According to DFT (r2SCAN), cubic Cu$_{3}$MoTe$_{4}$ [P$\bar{4}$3m] (remark: doubtful: a missing or small moment may come from starting with too little spin, or none) has a density of states within about 0.2 eV of the Fermi level of 0.792 states/eV per atom.

According to PET-OMat-S (machine-learned potential), tetragonal CrMnPd$_{6}$ [P4/mmm] has a shear modulus (Hill average) of 58.16 GPa, a Young's modulus (Hill average) of 151.5 GPa, an elastic constant C11 of 169.3 GPa, an elastic constant C12 of 106.5 GPa, an elastic constant C13 of 106.2 GPa and an elastic constant C33 of 173.1 GPa.

According to PBEsol+SOC, orthorhombic SSeU [Pnma] (+1% uniaxial strain along [100]) has a density of states within about 0.4 eV of the Fermi level of 1.672 states/eV per atom, a largest spin moment on one atom of 1.568 μB and a largest orbital moment on one atom, in size of 2.373 μB.

At the SevenNet-l3i5+D3(BJ) (machine-learned potential) level, orthorhombic Ag$_{5}$F$_{2}$O$_{4}$P [Amm2] (+1.5% uniaxial strain along [100]) shows an energy relative to the unstrained cell of 0.466 meV/atom and a uniaxial stress, positive in tension of 0.696 GPa.

At the DFT (LDA) level, trigonal C$_{6}$FeP$_{6}$Sn$_{2}$ [P$\bar{3}$1m] shows a volume of 20 Å³ per atom.

According to DD-r2SCANH, rhombohedral B$_{2}$O$_{6}$Sr$_{3}$ [R$\bar{3}$c] has a computed smallest direct gap of 7.947 eV.

At the rVV10 level, hexagonal Ba$_{4}$CuPdZn$_{2}$ [P$\bar{6}$m2] shows a density of states within about 0.2 eV of the Fermi level of 0.905 states/eV per atom, a shear modulus (Hill average) of 7.01 GPa, a Young's modulus (Hill average) of 18.57 GPa, an elastic constant C11 of 34.89 GPa, an elastic constant C12 of 17.90 GPa and an elastic constant C13 of 9.97 GPa.

At the SOGGA11 level, orthorhombic Au$_{3}$Mn$_{2}$Pt$_{3}$ [Pmmm] shows a formation energy of -0.3 eV per atom.

At the DFT (PBEsol) level, orthorhombic Mg$_{2}$O$_{3}$Pd [Immm] shows a volume of 10 Å³ per atom.

At the DFT (PBEsol) level, Ca2Ti2As2OCl2 [I4/mmm] (+0.75% biaxial strain in the (001) plane) shows a computed band gap of 0.0 eV.

According to HISS, orthorhombic LaO$_{4}$Y$_{2}$ [Cmcm] (+1.5% biaxial strain in the (001) plane, other dimensions held) (remark: doubtful: the average over energy may be far from the value at the Fermi level itself, and can even change the other way) has a density of states within about 0.4 eV of the Fermi level of 0.136 states/eV per atom.

At the r2SCAN+D3(BJ) level, triclinic C$_{30}$H$_{36}$Br$_{2}$N$_{2}$O$_{4}$ [P$\bar{1}$] (at 1 GPa) (remark: without LO-TO splitting) shows a highest zone-center phonon frequency of 3215 cm⁻¹.